Calculated properties

DFT-HSE06 run on hexagonal Ti4GaGeN2 (No. 187), (11-20) facet, 6.0 Å film finished: calculated band gap = 0.00 eV
DFT-HSE06 run on IrNi3B2, (100) film, about 11 Å thick ({111} on the underlying cubic axes) finished: calculated band gap = 0.00 eV
DFT-PBEsol run on monoclinic Sr6LiMgIn4 (No. 12) finished: calculated band gap = 0.00 eV
SCAN+rVV10 run on trigonal Au6GeBi2 (No. 164), (0001) facet, 17.4 Å film finished: calculated band gap = 0.00 eV
DFT-PBEsol run on tetragonal NbAu2Zn3 (No. 123), (110) facet, 8.1 Å film finished: calculated band gap = 0.00 eV
DFT-HSE06 run on hexagonal FePt3 (No. 194), (10-10) facet, 9.5 Å film finished: calculated band gap = 0.00 eV
DFT-HSE06 run on rhombohedral PtNiF2 (No. 166) finished: calculated band gap = 0.00 eV
DFT-PBEsol run on orthorhombic ScTa2Ru (No. 71) finished: calculated band gap = 0.00 eV